Calculated properties

formula, space group, case, method, remark, result
isolated H adatom on Mo(211), -, -, RPBE, not checked against measurements, adsorption energy from the free atom (negative if bound) -2.977 eV
isolated S adatom on Al(110), -, -, transition-state theory on RPBE with r2SCAN+rVV10's prefactor, the same calculation in r2SCAN+rVV10 missed its lab check on barriers, rate per path of hopping in the second easiest direction (25 °C) 140000 s⁻¹; rate per path of hopping in the second easiest direction (100 °C) 4.1e+06 s⁻¹; rate per path of hopping in the second easiest direction (250 °C) 1.9e+08 s⁻¹; rate per path of hopping in the second easiest direction (400 °C) 1.6e+09 s⁻¹
C-type Sc2O3, -, "point defect B_O, chemical potentials referenced to the elemental phases", HSE06, an unsure finite-size correction; not checked against measurements, formation energy with Fermi level in mid gap 5.12 eV; most stable charge with Fermi level in mid gap 5 e; formation energy with Fermi level at valence band top (charge +5) -9.16 eV
Co2Si, Pnma, "random substitution of cobalt by silicon, 5% of Co sites or 3.1 defects per 100 total sites, initial magnetic moments parallel", r2SCAN on PBEsol geometries, "any ferromagnetism of this host is weak, and may not be real; this functional tends to overestimate metals' moments", density of states at the Fermi level 0.48 states/(eV atom)
"gallium zinc oxide (amorphous, 5 Ga per 1 Zn)", -, "Ga atom (bonded to 4 O and 1 H; to 4 O without the defect; 1.82 Å from the defect) at an O vacancy holding two H (charge 0; as two H on metals; the missing O was bonded to 3 Ga; nearest metals Ga at 1.7 Å, Ga at 1.9 Å, Ga at 2.1 Å, Zn at 2.9 Å and Ga at 3.0 Å)", HSE06 on r2SCAN geometries, such values missed their lab check; a learned potential made the glass, quadrupole coupling C_Q of ⁷¹Ga 15.3 MHz
baddeleyite-type HfO2, -, "Zr_Hf-Cu_i, charge +2, spin 1/2, about C1 symmetry, nucleus: Zr with 7 O at 2.04 to 2.26 Å, part of the defect, 3.8 Å from the atom with the most spin", HSE06, hardly checked against measurements for such a metal; the isotropic part is numerically unsure by about 3 MHz; the isotropic part lacks core polarization, principal ⁹¹Zr hyperfine value (smallest in size) -0.62 MHz; principal ⁹¹Zr hyperfine value (middle in size) -0.67 MHz; principal ⁹¹Zr hyperfine value (largest in size) -2.85 MHz
MoP, P-6m2, "Sn diffusion by exchange with a vacancy, occupying the Mo lattice site, associated with a missing Mo atom", r2SCAN, not checked against measurements; a structure wasn't relaxed in its final electronic state, solute-vacancy binding energy (positive if they attract) 0.51 eV
intermediate of the gas-phase ligand exchange Rh(hfac)(CO)2 + Si2H6 → RhH(CO)2 + CF3C(O)CHC(CF3)OSiH2SiH3, -, "singlet, whose only reacting bonds are the old Rh-O and the new Rh-H; hfac: hexafluoroacetylacetonate", ωB97X-D3(BJ), -, Si-O distance (bond that the reaction forms) 3.30 Å; Si-O Mayer bond order (bond that the reaction forms) 0.04
clean (10-10) surface of wurtzite ZnO, -, "N atom (in C6H18N3Zr; bonded to 2 C and Zr, and to Zn of the surface; one of 2 alike) of the adsorbed product of the step Zr(NMe2)4 → Zr(NMe2)3* + NMe2*, surface coverage 0.75 nm⁻²", r2SCAN+rVV10, the product may have lower forms, bond length N-C 1.47 Å; bond length N-Zr 2.25 Å; bond length N-Zn (to the surface) 2.03 Å; height above the adsorbate-free surface's top heavy atom 1.8 Å
reaction Ni(tmeda)Cl2* → Ni(tmeda)Cl* + Cl* on Al-terminated NiAl(100), -, tmeda: tetramethylethylenediamine, optB88-vdW//rev-vdW-DF2, this method puts whole depositions too far uphill, reaction energy (each species adsorbed separately) -0.30 eV
bare ZnS(110) of the F4̄3m zinc-blende polymorph, -, "etch step CCl4(g) → CCl3 (near the surface, with no covalent bond to it) + Cl (on 1 Zn), where the CCl3 is held as a cation (CCl4 breaking its C-Cl bond), surface unit cell of 1.22 nm²", RPBE//r2SCAN+rVV10, not checked against measurements, adsorption energy before reaction (negative if bound) 0.41 eV; reaction energy (from the separated reactants to the product) 1.31 eV
hafnon (HfSiO4), -, "Y_Hf-Y_Hf, charge 0, spin 1, about C2h symmetry, nucleus: Hf with 8 O at 2.10 to 2.30 Å, 4.14 Å from the atom with the most spin, mean of 2 alike", HSE06, the isotropic part lacks core polarization, isotropic ¹⁷⁷Hf hyperfine coupling a -1.24 MHz; axial ¹⁷⁷Hf hyperfine coupling b (A∥ = a + 2b) 0.12 MHz
4H-SiC, P6_3mc, "Sc_Si-O_i, 4H polytype, charge 0, Cs symmetry, local vibrational mode: the 2nd highest of 2, mostly of atoms other than the defect's O", r2SCAN, may lie within the host's longitudinal optical band, "share of the mode's kinetic energy (on a C 1.36 Å from the defect's O) 0.71; share of the mode's kinetic energy (on a nearby Si, the higher in share of 2 such) 0.10; share of the mode's kinetic energy (on a nearby Si, the lower in share of 2 such) 0.10"
"indium gallium oxide (amorphous, 2 In per 1 Ga)", -, "O atom (bonded to 3 In and 1 Ga; 3.20 Å from the defect) at an O vacancy with one H 4.4 Å away (charge +1; as H on metal; the missing O was bonded to 1 In and 2 Ga; the metals nearest to the vacant site are Ga at 2.1 Å, Ga at 2.5 Å, In at 2.7 Å, In at 3.1 Å and Ga at 3.2 Å)", HSE06 on r2SCAN geometries, such values missed their lab check; a learned potential made the glass, quadrupole coupling C_Q of ¹⁷O -3.05 MHz
bilayer of BiTeBr (Te-Bi-Br from the bottom) sliding from AbC AcB to AbC BaC stacking, -, "atomic planes listed from the bottom, A/B/C for anions and a/b/c for cations", LDA, not checked against measurements, peak interlayer shear stress (out of AbC BaC stacking) 361 MPa
short-circuited metal-ferroelectric-metal stack of orthorhombic Pca2_1 HfO2(001) with LaO-terminated LaNiO3(001) on both sides, -, "film 8 cation planes thick, LaNiO3 (cubic perovskite) strained to fit the film, abrupt monodomain interfaces, cubic-fluorite reference for polarization", PBEsol in Quantum ESPRESSO on r2SCAN+rVV10 geometries, the same calculation in HSE06 missed its lab check; the electrode is strained by up to 6.6%; an electrode reconstructed, electron barrier (interface that the polarization points away from) 3.03 eV; electron barrier (interface that the polarization points toward) 2.72 eV; hole barrier (interface that the polarization points away from) 1.34 eV; hole barrier (interface that the polarization points toward) 1.65 eV
Si2CN4, Aea2, W on Si's site, DD-RSH-CAM, -, "distance from the W atom to its nearest neighbour, N (charge +2) 1.82 Å; displacement of the W atom from the lattice site (charge +2) 0.06 Å; distance from the W atom to its nearest neighbour, N (charge +1) 1.86 Å; displacement of the W atom from the lattice site (charge +1) 0.15 Å; distance from the W atom to its nearest neighbour, N (charge 0) 1.91 Å; displacement of the W atom from the lattice site (charge 0) 0.24 Å"
"thermal ALD of CuAl2 on Al/Cu-terminated θ-CuAl2(101) from Cu(acac)2, then Al(N(CH3)2)3, then H2", -, "doses: 10 Pa for 2 s then 100 Pa for 10 s then 100 Pa for 10 s, with 5 s purges, acac: acetylacetonate", a mean-field microkinetic model on RPBE//rev-vdW-DF2 (worse than guessing on published processes), "this model missed its lab check; growth from the precursor alone may be false; the precursor already loosens a ligand as it lands; the model has no sink for the precursor's carbon, so any that stays limits growth; saturation is unsure, as dense layers rebuild the surface; no growth of CuAl2, with solid Al2O3 favoured; that may be false, as this functional puts deposition too far uphill; the co-reactant alone keeps depositing its own metal", net Al growth per cycle (400 °C) 0.00 atoms/nm²; net Cu growth per cycle (400 °C) 0.00 atoms/nm²
"indium zinc oxide (amorphous, 1 In per 2 Zn)", -, "H atom (of a hydroxyl; nearest O at 1.005 and 1.61 Å; its O has In at 2.15 Å (which has 6 O), In at 2.16 Å (5 O)) at interstitial H (charge +1; as a hydroxyl; nearest metals Zn at 2.2 Å, In at 2.5 Å, In at 2.7 Å, Zn at 2.8 Å and Zn at 2.9 Å)", r2SCAN, "such values missed their lab check, which had only other elements; a learned potential made the glass", quadrupole coupling C_Q of ²H 0.178 MHz; field-gradient asymmetry η 0.15
alpha-Al2O3, R-3c, "point defect Cr_Al, charge +1, spin 1, about C1 symmetry, nucleus: Al with 6 O at 1.85 to 1.96 Å, 3.27 Å from the atom with the most spin", DD-PBE0 on HSE06 geometries, -, quadrupole coupling eQVzz/h of ²⁷Al -1.85 MHz; net spin on the atom (in its Voronoi cell) 0.003 electrons
protonolysis reaction TiI4 + CH3C(O)OH → Ti(CH3C(O)O)I3 + HI in the gas phase, -, -, transition-state theory with Eckart tunneling on ωB97M-V//ωB97X-D3(BJ), this method missed its lab check on rates, "log10 of the rate constant in cm³ molecule⁻¹ s⁻¹ (100 °C, high-pressure limit) -16.8; log10 of the rate constant in cm³ molecule⁻¹ s⁻¹ (200 °C, high-pressure limit) -16.3; log10 of the rate constant in cm³ molecule⁻¹ s⁻¹ (300 °C, high-pressure limit) -15.9; log10 of the rate constant in cm³ molecule⁻¹ s⁻¹ (400 °C, high-pressure limit) -15.6"
β-Si3N4(0001) at surface densities of 6.0 F nm⁻² and 6.0 NH nm⁻², -, "etch step (*N)2(*NH)SiF + HF(g) + NH3(g) → (*N)(*NH)SiF2 + *NH + NH3(g) (HF breaking the Si-N back bond (to *N), with NH3 as the proton's relay), 1.50 nm² supercell", r2SCAN+rVV10, -, zero-point correction to the activation barrier (from the adsorbed state) 0.01 eV; zero-point correction to the transition-state energy (relative to the separated reactants) 0.16 eV; zero-point correction to the co-adsorption energy of both molecules before reaction 0.16 eV
bare Ru(0001), -, "band of the Ru-C stretch of C bonded to O and Ru (one mode per cell) at the reacting site after the step Ni(CO)4 → Ni(CO)3* + CO*, 1.0 nm² cell", PBEsol, not checked against measurements; the product may have lower forms, "infrared intensity (per cell, field normal to the surface) 1.9 km/mol"
amorphous 3:2:1 indium-gallium-zinc oxide, -, "In atom (with a share of the trapped electrons; neighbours O at 2.25, 2.30, 2.31, 2.34 and 2.44 Å; nearest metal In at 3.09 Å; 3.0 Å from the defect) at interstitial H (charge -1; as a hydroxyl; nearest metals Ga at 2.5 Å, In at 2.7 Å, In at 2.9 Å, In at 2.9 Å and In at 3.0 Å)", LAK ΔSCF on r2SCAN geometries, "not checked against measurements; a learned potential made the glass; it may ionize in a larger cell; metals trap two of the electrons, and in HSE06 such forms are almost never as stable as charge +1; includes a lasting rearrangement of the glass; without the cell's charged background, about 0.2 eV higher per unit of positive charge", core-level In 3d binding-energy shift (relative to its element's mean in the defect-free film) -0.27 eV